Relaxed structures from a DFT study of these cases:
- bulk wurtzite Ga0.67Sc0.33N; ordered alloy with zigzag chains of the rarer cation, stress-free
- bulk rock-salt TaC; stress-free
- a shorted capacitor of wurtzite Ga0.67Sc0.33N (0001) between Ta-ended TaC(111) electrodes; 8 cation planes thick, ordered alloy with zigzag chains of the rarer cation, rock-salt TaC strained to fit the film, abrupt single-domain model

They can include metastable forms, forms that only their symmetry keeps from distorting, and reference structures, such as a clean host or a free molecule. Many lattices were held, and may come from another functional. Learned potentials proposed many of the starting structures, and made any amorphous part.

A periodic stack of film and electrode (9 C, 16 Ga, 24 N, 8 Sc and 12 Ta atoms), relaxed in r2SCAN+rVV10 with its third lattice vector free:
69
Lattice="5.7246 0 0 -2.8623 4.9581 0 0.9886 1.6551 30.1147" pbc="T T T"
Ga 2.877 1.676 0.002
Ga 0.013 3.285 0.003
N 2.925 1.747 1.957
N 0.063 3.213 1.957
N 2.792 4.959 2.107
Ga 4.765 1.683 2.579
Ga 1.903 3.276 2.578
Sc -0.903 4.959 2.567
N 4.686 1.763 4.536
N 1.822 3.204 4.536
N -0.88 4.963 4.705
Sc 2.788 4.962 5.101
Ga 2.859 1.701 5.175
Ga -0.005 3.269 5.178
N 2.926 1.77 7.127
N 0.063 3.199 7.128
N 2.756 4.963 7.245
Sc -0.914 4.964 7.655
Ga 4.754 1.687 7.757
Ga 1.892 3.279 7.757
N 4.69 1.758 9.715
N 1.827 3.21 9.715
N -0.877 4.963 9.792
Ga 2.849 1.678 10.324
Ga -0.015 3.29 10.325
Sc 2.813 4.962 10.262
N 2.911 1.735 12.285
N 0.049 3.224 12.286
N 2.785 4.959 12.41
Ga 4.756 1.684 12.89
Ga 1.894 3.274 12.89
Sc -0.916 4.959 12.917
N 4.686 1.759 14.838
N 1.823 3.199 14.838
N -0.889 4.957 15.103
Ga 2.875 1.726 15.491
Ga 0.013 3.232 15.492
Sc 2.747 4.958 15.462
N 2.992 1.8 17.44
N 0.129 3.162 17.445
N 2.779 4.959 17.561
Sc -0.867 4.961 17.704
Ga 4.8 1.683 18.162
Ga 1.941 3.276 18.161
Ta 2.9 1.643 20.241
Ta 0.043 3.32 20.229
Ta 2.935 4.966 20.163
C 0.987 1.65 21.35
C 3.848 3.317 21.337
C 1.007 4.959 21.333
Ta 4.799 1.648 22.569
Ta 1.963 3.34 22.573
Ta -0.915 4.936 22.593
C 2.903 1.653 23.836
C 0.04 3.31 23.833
C 2.907 4.963 23.83
Ta 0.995 1.665 25.007
Ta 3.859 3.294 25.155
Ta 1.001 4.969 25.152
C 4.783 1.657 26.375
C 1.96 3.32 26.375
C -0.9 4.945 26.383
Ta 0.088 3.222 27.43
Ta 2.943 5.045 27.427
Ta 2.815 1.654 27.456
N -0.033 3.43 29.49
N 2.83 4.841 29.488
N 3.028 1.656 29.574
Sc 6.684 1.657 30.028
